Within DFT-HSE06, orthorhombic RbGeBrCl2 (No. 33) is found to have a calculated electronic band gap of 3.83 eV.